First-principles data

AgGaS3Zn (Cm) by DD-r2SCANH with spin-orbit coupling => computed band gap 2.34 eV